Calculations on orthorhombic CoAl2SO8 in No. 65 with HSEsol yield a net magnetic moment of 0.08 μB/atom. Calculations on monoclinic Co3Au3Sn2 in No. 6 (+2% uniaxial strain along [010], other dimensions held) with r²SCAN yield a net magnetic moment of 0.00 μB/atom.